1. amorphous ternary oxide containing indium and gallium in a mole ratio of 1 to 2, Ga atom (bonded to 5 O; to 6 O without the defect; 3.64 Å from the defect) at an O vacancy holding one H (charge -1; as H on metal; the missing O was bonded to 4 In; nearest metals In at 2.0 Å, In at 2.1 Å, In at 2.2 Å, In at 2.8 Å and Ga at 3.3 Å): HSE06 on r²SCAN geometries (remark: such values missed their lab check; a learned potential made the glass; metals trap two of the electrons, and in HSE06 such forms are almost never as stable as charge +1) ⁷¹Ga QCC (C_Q) -30.9 MHz
2. InGaZnO4 (amorphous), Ga atom (neighbours O at 1.83, 1.83, 1.87 and 1.88 Å; nearest metal Ga at 2.96 Å; 2.4 Å from the defect) at interstitial H (charge +1; as a hydroxyl; nearest metals Ga at 2.4 Å, Zn at 2.5 Å, Zn at 2.7 Å, Zn at 2.8 Å and Ga at 3.0 Å): r²SCAN (remark: such values missed their lab check; a learned potential made the glass) ⁷¹Ga QCC (C_Q) 14.6 MHz, quadrupole asymmetry parameter η 0.61
3. amorphous In-Ga-Zn oxide (In:Ga:Zn = 3:1:2), Ga atom (bonded to 4 O; 3.71 Å from the defect) at an O vacancy holding one H (charge +1; as H on metal; the missing O was bonded to 3 In; nearest metals In at 2.0 Å, In at 2.3 Å, In at 2.5 Å, Zn at 3.6 Å and In at 3.7 Å): LAK on r²SCAN geometries (remark: such values missed their lab check; a learned potential made the glass) ⁷¹Ga QCC (C_Q) 11.5 MHz
4. non-crystalline In–Ga–Zn oxide with [In]:[Ga]:[Zn] = 2:1:1, Ga atom (bonded to 4 O at 1.83 to 1.87 Å), defect-free, quenched sample 1: LAK on r²SCAN geometries (remark: such values missed their lab check; a learned potential made the glass) ⁷¹Ga QCC (C_Q) 14.6 MHz
5. non-crystalline In–Ga–Zn oxide with [In]:[Ga]:[Zn] = 4:1:1, Ga atom (with a share of the trapped electrons; neighbours O at 1.81, 1.87 and 1.93 Å; nearest metal In at 2.90 Å; 1.49 Å from the defect) at an O vacancy (charge 0; the missing O was bonded to 3 In and 1 Ga; nearest metals Ga at 1.5 Å, In at 1.8 Å, In at 2.3 Å, In at 2.8 Å and In at 3.8 Å): HSE06 on r²SCAN geometries (remark: such values missed their lab check; a learned potential made the glass) ⁷¹Ga QCC (C_Q) -21.4 MHz, quadrupole asymmetry parameter η 0.71
6. amorphous In-Ga-Zn oxide (In:Ga:Zn = 1:4:1), Ga atom (bonded to 5 O at 1.91 to 2.12 Å), defect-free, quenched sample 2: HSE06 on r²SCAN geometries (remark: such values missed their lab check; a learned potential made the glass) ⁷¹Ga QCC (C_Q) 8.3 MHz
7. non-crystalline In–Ga–Zn oxide with [In]:[Ga]:[Zn] = 1:1:2, Ga atom (bonded to 4 O at 1.83 to 1.95 Å), defect-free, quenched sample 3: HSE06 on r²SCAN geometries (remark: such values missed their lab check; a learned potential made the glass) ⁷¹Ga QCC (C_Q) -28.2 MHz
8. amorphous In-Ga-Zn oxide (In:Ga:Zn = 1:3:2), Ga atom (bonded to 4 O; 3.67 Å from the defect) at an O vacancy holding one H (charge -1; as H on metal; the missing O was bonded to 3 Ga; nearest metals Ga at 1.4 Å, In at 2.1 Å, Zn at 2.4 Å, Ga at 3.3 Å and Ga at 3.4 Å): r²SCAN (remark: such values missed their lab check; a learned potential made the glass; metals trap two of the electrons, and in HSE06 such forms are almost never as stable as charge +1) ⁷¹Ga QCC (C_Q) -17.3 MHz, quadrupole asymmetry parameter η 0.70
9. non-crystalline In–Ga–Zn oxide with [In]:[Ga]:[Zn] = 1:2:1, Ga atom (bonded to 4 O; to 5 O without the defect; 2.42 Å from the defect) at an O vacancy holding two H (charge +2; as one H on metal and a hydroxyl; the missing O was bonded to 1 Ga and 3 Zn; nearest metals Zn at 1.8 Å, Zn at 1.9 Å, Zn at 2.1 Å, Ga at 2.4 Å and In at 3.4 Å): LAK on r²SCAN geometries (remark: such values missed their lab check; a learned potential made the glass) ⁷¹Ga QCC (C_Q) 28.1 MHz
10. amorphous In-Ga-Zn oxide (In:Ga:Zn = 2:2:1), Ga atom (bonded to 4 O at 1.82 to 1.87 Å), defect-free, quenched sample 3: HSE06 on r²SCAN geometries (remark: such values missed their lab check; a learned potential made the glass) ⁷¹Ga QCC (C_Q) -12.9 MHz
11. amorphous In-Ga oxide (In:Ga = 1:5), Ga atom (bonded to 4 O; 3.37 Å from the defect) at interstitial H (charge -1; as a hydroxyl; nearest metals Ga at 2.5 Å, Ga at 2.5 Å, Ga at 2.7 Å, Ga at 3.0 Å and Ga at 3.1 Å): r²SCAN (remark: such values missed their lab check; a learned potential made the glass; metals trap two of the electrons, and in HSE06 such forms are almost never as stable as charge +1; includes a lasting rearrangement of the glass) ⁷¹Ga QCC (C_Q) -14.1 MHz, quadrupole asymmetry parameter η 0.53
12. non-crystalline In–Ga–Zn oxide with [In]:[Ga]:[Zn] = 2:1:2, Ga atom (bonded to 5 O; 3.64 Å from the defect) at an O vacancy (charge 0; the missing O was bonded to 1 In, 1 Ga and 2 Zn; nearest metals Zn at 1.6 Å, Ga at 1.8 Å, Zn at 1.8 Å, In at 2.9 Å and Zn at 3.4 Å): HSE06 on r²SCAN geometries (remark: such values missed their lab check; a learned potential made the glass) ⁷¹Ga QCC (C_Q) 9.9 MHz
13. non-crystalline In–Ga–Zn oxide with [In]:[Ga]:[Zn] = 1:1:4, Ga atom (bonded to 4 O; 3.20 Å from the defect) at interstitial H (charge -1; as H on metal; nearest metals Zn at 1.7 Å, In at 1.8 Å, Zn at 2.6 Å, Ga at 3.2 Å and Zn at 3.2 Å): HSE06 on r²SCAN geometries (remark: such values missed their lab check; a learned potential made the glass; usually not the lowest form at this charge) ⁷¹Ga QCC (C_Q) -12.3 MHz
14. non-crystalline In–Ga–Zn oxide with [In]:[Ga]:[Zn] = 4:2:3, Ga atom (bonded to 5 O at 1.86 to 2.00 Å), defect-free, quenched sample 4: LAK on r²SCAN geometries (remark: such values missed their lab check; a learned potential made the glass) ⁷¹Ga QCC (C_Q) 7.5 MHz
15. Ga2O3 (amorphous), Ga atom (bonded to 5 O; 3.90 Å from the defect) at an O vacancy holding one H (charge -1; as H on metal; the missing O was bonded to 3 Ga; nearest metals Ga at 1.7 Å, Ga at 1.8 Å, Ga at 2.5 Å, Ga at 3.0 Å and Ga at 3.7 Å): r²SCAN (remark: such values missed their lab check; a learned potential made the glass; metals trap two of the electrons, and in HSE06 such forms are almost never as stable as charge +1) ⁷¹Ga QCC (C_Q) -11.3 MHz, quadrupole asymmetry parameter η 0.62
16. amorphous ternary oxide containing gallium and zinc in a mole ratio of 2 to 1, Ga atom (bonded to 4 O; 3.49 Å from the defect) at an O vacancy holding one H (charge -1; as H on metal; the missing O was bonded to 3 Ga; nearest metals Ga at 1.4 Å, Ga at 1.6 Å, Ga at 2.2 Å, Ga at 3.4 Å and Zn at 3.4 Å): HSE06 on r²SCAN geometries (remark: such values missed their lab check; a learned potential made the glass; metals trap two of the electrons, and in HSE06 such forms are almost never as stable as charge +1; the sign means little, as η is near 1) ⁷¹Ga QCC (C_Q) -27.5 MHz
17. amorphous In-Ga-Zn oxide (In:Ga:Zn = 2:3:1), Ga atom (bonded to 4 O at 1.80 to 1.90 Å) (the higher in coupling of 2 such), defect-free, quenched sample 1: r²SCAN with semicore states (remark: such values missed their lab check; a learned potential made the glass) ⁷¹Ga QCC (C_Q) -19.7 MHz
18. non-crystalline In–Ga–Zn oxide with [In]:[Ga]:[Zn] = 5:1:6, Ga atom (bonded to 4 O at 1.85 to 1.89 Å), defect-free, quenched sample 3: r²SCAN (remark: such values missed their lab check; a learned potential made the glass) ⁷¹Ga QCC (C_Q) 22.5 MHz, quadrupole asymmetry parameter η 0.85
19. amorphous ternary oxide containing indium and gallium in a mole ratio of 2 to 1, Ga atom (bonded to 4 O; to 5 O without the defect; 3.17 Å from the defect) at an O vacancy (charge +2; the missing O was bonded to 3 In and 1 Ga; nearest metals Ga at 2.1 Å, In at 2.4 Å, In at 2.6 Å, Ga at 3.2 Å and In at 3.3 Å): r²SCAN (remark: such values missed their lab check; a learned potential made the glass) ⁷¹Ga QCC (C_Q) 30.5 MHz, quadrupole asymmetry parameter η 0.27
20. amorphous ternary oxide containing gallium and zinc in a mole ratio of 1 to 2, Ga atom (bonded to 5 O; to 4 O without the defect; 3.92 Å from the defect) at interstitial H (charge -1; as H on metal; nearest metals Zn at 1.6 Å, Zn at 1.6 Å, Zn at 2.6 Å, Zn at 2.8 Å and Zn at 3.5 Å): LAK on r²SCAN geometries (remark: such values missed their lab check; a learned potential made the glass; usually not the lowest form at this charge; includes a lasting rearrangement of the glass) ⁷¹Ga QCC (C_Q) 22.8 MHz
21. non-crystalline In–Ga–Zn oxide with [In]:[Ga]:[Zn] = 1:3:6, Ga atom (bonded to 4 O; 3.20 Å from the defect) at an O vacancy holding one H (charge +1; as H on metal; the missing O was bonded to 1 In, 2 Ga and 1 Zn; nearest metals Ga at 1.8 Å, Zn at 1.9 Å, In at 2.6 Å, Ga at 2.9 Å and Ga at 3.3 Å): HSE06 on r²SCAN geometries (remark: such values missed their lab check; a learned potential made the glass; includes a lasting rearrangement of the glass) ⁷¹Ga QCC (C_Q) -21.4 MHz
22. amorphous ternary oxide containing gallium and zinc in a mole ratio of 5 to 1, Ga atom (bonded to 4 O; 3.39 Å from the defect) at interstitial H (charge -1; as H on metal; nearest metals Ga at 1.7 Å, Ga at 2.0 Å, Ga at 2.5 Å, Zn at 2.9 Å and Ga at 3.1 Å): r²SCAN (remark: such values missed their lab check; a learned potential made the glass; usually not the lowest form at this charge) ⁷¹Ga QCC (C_Q) -15.9 MHz, quadrupole asymmetry parameter η 0.67
23. non-crystalline In–Ga–Zn oxide with [In]:[Ga]:[Zn] = 10:1:1, Ga atom (bonded to 4 O at 1.83 to 1.88 Å), defect-free, quenched sample 4: r²SCAN (remark: such values missed their lab check; a learned potential made the glass) ⁷¹Ga QCC (C_Q) -9.6 MHz, quadrupole asymmetry parameter η 0.54
24. amorphous ternary oxide containing indium and gallium in a mole ratio of 1 to 1, Ga atom (bonded to 5 O at 1.83 to 2.20 Å), defect-free, quenched sample 3: r²SCAN with semicore states (remark: such values missed their lab check; a learned potential made the glass) ⁷¹Ga QCC (C_Q) -19.3 MHz
25. non-crystalline In–Ga–Zn oxide with [In]:[Ga]:[Zn] = 3:1:1, Ga atom (bonded to 5 O; 2.96 Å from the defect) at interstitial H (charge -1; as a hydroxyl; nearest metals Zn at 2.3 Å, Zn at 2.5 Å, In at 2.5 Å, In at 2.8 Å and Ga at 3.0 Å): LAK on r²SCAN geometries (remark: such values missed their lab check; a learned potential made the glass; metals trap two of the electrons, and in HSE06 such forms are almost never as stable as charge +1; includes a lasting rearrangement of the glass) ⁷¹Ga QCC (C_Q) -16.0 MHz